DFT-PBE run on Hf₅C₂N₃ (R3̄m, No. 166) finished: DOS within ~0.2 eV of E_F = 0.231 states/eV per atom
DFT-PBE run on (001) InTe-II surface, d_slab = 6.3 Å finished: DOS within ~0.2 eV of E_F = 0.388 states/eV per atom
r2SCAN+SOC run on (100) WGeSi surface (I4mm, No. 107), d_slab = 6.5 Å finished: DOS within ~0.2 eV of E_F = 0.668 states/eV per atom
DFT-PBEsol run on ordered Ta₀.₂Nb₀.₈Ru (C2/m, No. 12) finished: DOS within ~0.2 eV of E_F = 0.705 states/eV per atom
LDA (VWN) run on 1T-TaS₂ (P3̄m1, No. 164), 2D sheet, N = 2 layers finished: DOS within ~0.2 eV of E_F = 0.498 states/eV per atom
r2SCAN+SOC run on (001) ThPd surface (Pnma, No. 62), d_slab = 5.8 Å finished: DOS within ~0.2 eV of E_F = 1.397 states/eV per atom
DFT-r2SCAN run on SnPtS₂Se₂ (C2/m, No. 12) finished: DOS within ~0.2 eV of E_F = 0.040 states/eV per atom
DFT (LDA) run on inverse Heusler Mn2CoSi (F-43m) (remark: doubtful) finished: DOS within ~0.2 eV of E_F = 0.740 states/eV per atom, Fermi-surface average of v_F = 1.412 10⁵ m/s, degree of spin polarisation around E_F = 97.66 %, maximum spin magnetic moment on a single atom = 2.908 μ_B
DFT-PBE run on (112̄0) TiHfCN surface (R3m, No. 160), d_slab = 6.3 Å finished: DOS within ~0.2 eV of E_F = 0.418 states/eV per atom
DFT-PBEsol run on bct Sn (I4/mmm), (110) surface, 5.0 Å film finished: DOS within ~0.2 eV of E_F = 0.436 states/eV per atom
DFT-PBEsol run on ZrCuSiP (P4/nmm, No. 129) finished: DOS within ~0.2 eV of E_F = 0.168 states/eV per atom
DFT (LDA) run on (100) TiAl₄ surface (C2/m, No. 12), d_slab = 7.2 Å finished: DOS within ~0.2 eV of E_F = 0.756 states/eV per atom